Simulation summary

FeZrSb [P6_3mc, no. 186]
functional: r2SCAN
electronic density of states near the Fermi level (within about 0.2 eV): 0.479 states/eV per atom
spin polarization around the Fermi energy: -23.15 %
maximum site-projected spin moment: 2.147 Bohr magnetons

(10-10) Sn2Ga3AgCa3 surface [P-62m, no. 189], 18.8 Å thick film
functional: PBEsol
remark: doubtful
electronic density of states near the Fermi level (within about 0.2 eV): 0.394 states/eV per atom